r2SCAN with HSE06 band edges predicts that the interface between Pt and Si(111) has a barrier height ΦBn of 0.665 eV and a barrier height ΦBp of 0.454 eV. In the lab, Pt on Si shows a Schottky barrier for holes of 0.25 eV (300 K, p-type). In the lab, Pt on Si (amorphous) shows a Schottky barrier for electrons of 0.94 eV (film, glow-discharge deposited, undoped n-type, approximate).
r2SCAN+rVV10 gives tetragonal TiAl(110) on cubic CaS(100) (remark: this method failed a lab check: work of separation) an interfacial work of separation of 1.43 J m⁻².
r2SCAN+rVV10 predicts that double perovskite Ca3WO6(010) on orthorhombic Sc2Se3(001) has an interfacial work of separation of 1.52 J m⁻², a closest atomic contact across the interface of 1.93 Å and an interface dipole (ID) of -0.189 eV.
r2SCAN with HSE06 band edges gives Pd2Si on Ga2AsSb(001) (remark: this method failed a lab check: a barrier's change between two contacts on one III–V crystal; this method failed a lab check: a barrier's change between two nitrides or other such compounds on Si or Ge) a barrier height ΦBn of 0.156 eV and a barrier height ΦBp of 0.255 eV.